Computed values

Crystal & Space group & Case & Functional & Remark & Result \\
\hline
Si–O hydrolysis (cluster: SiF$_{3}$-OSi(OSiH$_{3}$)$_{3}$, model for: SiO$_{2}$, reagent and solvent: water) & - & associative pathway in pure water, 3 extra explicit H2O & ωB97M-V/SMD//B3LYP-D4 & this method missed its lab check & ΔE$_{elec}$ of the reactant complex vs. separated reactants -36.9 kJ/mol; electronic energy of the first transition state (Si-O bond formation) relative to the separated reactants -34.3 kJ/mol; electronic energy of INT1 (adduct) relative to the isolated reactants -64.8 kJ/mol; electronic energy of the hydrogen-transfer transition state (TS2) referenced to the infinitely separated reactants -50.4 kJ/mol; electronic energy of the second reaction intermediate (adduct) measured from the reactants at infinite separation -75.9 kJ/mol; electronic energy of TS3 (H transfer) relative to the separated reactants -40.2 kJ/mol \\
bare Ru(0001) & - & HfCl4 adsorbed on a full inhibitor layer of benzotriazole (bound by benzotriazole → C6H5N3*; 1.9 per nm²), less one molecule per cell,, 1.57 nm² cell & transition-state theory on r²SCAN+rVV10 & not checked against measurements; with estimated vibrations & Arrhenius activation energy of molecular desorption at 250 °C 3.04 eV; log10 of the pre-exponential factor for molecular desorption in s⁻¹ at 250 °C 17.6; common logarithm of k$_{des}$ in s⁻¹ for the molecularly adsorbed species leaving intact at 150 °C -18.6; common logarithm of k$_{des}$ in s⁻¹ for the molecularly adsorbed species leaving intact at 250 °C -11.7; common logarithm of k$_{des}$ in s⁻¹ for the molecularly adsorbed species leaving intact at 350 °C -7.0 \\
CuCl$_{2}$(001) & - & top Cu atom (originally bonded to 4 Cl) carrying 2 N2H4, in-plane supercell area: 1.67 nm2 & r²SCAN+rVV10 & a lower magnetic state may exist; a state may be metastable & Cu Bader charge 1.00 e; overall QTAIM (Bader) charge of the ligands 0.50 e; outward movement of the Cu atom 2.68 Å; shortest Cu–surface bond length 2.31 Å; number of remaining Cu–surface bonds 2 \\
amorphous InGaZnO4 (cooled at 270 K/ps) & - & O atom (bonded to 3 In and 1 Zn at 2.01 to 2.19 Å), defect-free, quenched sample 3 & LAK on r²SCAN geometries & such values missed their lab check; a learned potential made the glass; the sign means little, as η is near 1 & C_Q(¹⁷O) -2.40 MHz \\
gas-phase dissociation InCl(NEt2)⁻ → In(NEt2)⁻ + Cl & - & - & ωB97M-V//ωB97X-D3(BJ) & not checked against measurements & dissociation energy D_0 4.89 eV \\
A-type lanthana & - & nitrogen–vacancy defect pair ($\mathrm{N_{O}}$–$\mathrm{Va_{La}}$), charge +1, spin 1/2, on the O site with 4 La at a mean 2.39 Å, about C1 symmetry, nucleus: La with 7 O at 2.30 to 2.78 Å, 3.73 Å from the atom with the most spin & PBEsol on HSE06 geometries & the isotropic part lacks core polarization & isotropic part of the ¹³⁹La hyperfine tensor 23.0 MHz; b(¹³⁹La) (A∥ = a$_{iso}$ + 2b) 2.99 MHz \\
gaseous RuH(CO)2 & - & name: dicarbonylhydridoruthenium & ωB97X-D3(BJ) & - & ZPE 0.628 eV; lowest harmonic vibrational frequency 74 cm^-1; maximum harmonic vibrational wavenumber 2189 cm^-1 \\
interstitial H in amorphous In-Sn-Zn-O with an In:Sn:Zn atomic ratio of 3:1:2 & - & q = -1, d(H–In) = 1.84 Å, 2.30 Å, d$_{min}$(H···O) = 2.48 Å & r2SCAN & a learned potential made the glass; this method's wavenumbers just missed their lab check & largest harmonic wavenumber of the hydrogen vibrations 1440 cm^-1; net atomic charge of H from Bader analysis -0.47 e \\
a-InZnO (In:Zn = 1:5) & - & O atom (bonded to 1 In and 3 Zn; 2.96 Å from the defect) (the higher in shift of 2 such) at an O vacancy holding one H (charge +1; as H on metal; the missing O was bonded to 4 Zn; nearest metals Zn at 1.9 Å, Zn at 2.0 Å, Zn at 2.0 Å, Zn at 2.8 Å and Zn at 3.1 Å) & r2SCAN & not checked against measurements; a learned potential made the glass; without the cell's charged background, about 0.2 eV higher per unit of positive charge; with the core hole its sign may differ & initial-state chemical shift of the O 1s binding energy from its mean in the defect-free film 0.44 eV; initial-state O 1s core-level binding energy shift relative to the same atom in the defect-free structure 0.05 eV \\
Co & P63/mmc & free-standing 2.97 nm thick (0001) film, 15 atomic layers, 300 K, current along [1-100] & PBEsol & not checked against measurements & ballistic conductance per unit width for a Fermi level shift of -0.2 eV 40.7 G₀/nm; ballistic conductance per unit width for a Fermi level shift of -0.1 eV 41.4 G₀/nm; ballistic conductance per unit width for a Fermi level shift of +0.1 eV 43.3 G₀/nm; ballistic conductance per unit width for a Fermi level shift of +0.2 eV 45.2 G₀/nm \\
conversion of Rh(acac)(CO) to RhH(acac)(CH$_{3}$)(CO) by vapor-phase oxidative addition of CH$_{4}$ & - & acac: acetylacetonate & ωB97M-V//ωB97X-D3(BJ) & this method missed its lab check on transition metals' reaction enthalpies; a species has a lower, rearranged form & enthalpy of reaction at 298 K -25.5 kJ/mol; Gibbs free energy of reaction at 100 °C and 1 bar 24.9 kJ/mol; Gibbs free energy of reaction at 200 °C and 1 bar 38.5 kJ/mol; Gibbs free energy of reaction at 300 °C and 1 bar 51.9 kJ/mol; Gibbs free energy of reaction at 400 °C and 1 bar 65.0 kJ/mol \\
gas-phase reaction P(NMe2)3 → PH(NMe2)2 + MeN=CH2 & - & - & PBE0-D3(BJ) & not checked against measurements & Δ‡H at 298 K (one step) 252.2 kJ/mol; entropy of activation at 298 K and 1 bar (one step) 5 J/(mol K) \\
Al at Hf's lattice site in an m-HfO$_{2}$(010) stack between TiN(001) electrodes, excess O 3.7 nm⁻² & - & monoclinic HfO$_{2}$ region, 5.9 Å away from the last atomic plane of the electrode at interface 1, bonded to 7×O, 9.4×10¹³ cm⁻² & LAK & one site in one model; not checked against measurements & defect formation energy with E$_{F}$ at the electrode's Fermi level, referenced to bulk fcc Al and hcp Hf 1.98 eV \\
polar orthorhombic (Pca21) ZrO2 with Lu on 12.5% of the cation sites and Nb on 12.5% of the cation sites & - & stress-free, one quasi-random Zr24Lu4Nb4O64 cell, single domain, axis 1 the long one and 3 along the polarization as counted from fluorite & PBEsol & not checked against measurements & elastic tensor component C$_{44}$ 78 GPa; elastic tensor component C$_{55}$ 78 GPa; elastic tensor component C$_{66}$ 115 GPa \\
LiPt$_{7}$ & Fm-3m & monocrystalline, zero surface specularity, mean over crystallographic orientations & r²SCAN + SOC + a Boltzmann size-effect model & not checked against measurements; its bulk resistivity comes from a calculation that missed its lab check & electrical resistivity as a 5 nm thin film at 295 K 21.5 μΩ-cm; electrical resistivity as a 10 nm thin film at 295 K 18.1 μΩ-cm; electrical resistivity as a 20 nm thin film at 295 K 16.4 μΩ-cm; electrical resistivity as a 50 nm thin film at 295 K 15.5 μΩ-cm \\
amorphous Al$_{2}$O$_{3}$ with 7.2 OH per 100 Å² of surface & - & reaction SiMe(NMe2)3 → SiMe(NMe2)2* + NMe2* (SiMe(NMe2)3 = tris(dimethylamino)(methyl)silane), 1.11 nm² periodic slab model & ωB97M-V//r²SCAN+rVV10 & r2SCAN+rVV10 missed its lab check on barriers; a lower path may exist; one patch of a glass that a learned potential made; the slab has a lower form & E$_{a}$ from the adsorbed state 1.86 eV; transition-state energy referenced to the reactants at infinite separation 0.55 eV \\